| formula | symmetry | theory | remark | electron effective mass [m_0] | lab value |
|---|---|---|---|---|---|
| ordered Na$_{1.5}$Li$_{0.5}$Te | Pn-3m | GGA-PBEsol | - | 0.22 | - |
| ordered Al$_{0.25}$Ga$_{0.75}$N | P-43m | vdW-DF | - | 0.19 | - |
| wurtzite CdS | P63mc | SCAN | - | 0.15 | electron mass 0.21 m_e (hexagonal) |
| cubic aluminium antimonide | - | GGA-PBE | doubtful | 0.08 | electron mass 0.39 m_e (zincblende) |